Ba$_{2}$V$_{3}$O$_{9}$(0 0 1) surface (space group P2$_{1}$, No. 4), outermost layer O, subsurface BaO, from the bulk band edges by HSE06 => IP 6.22 eV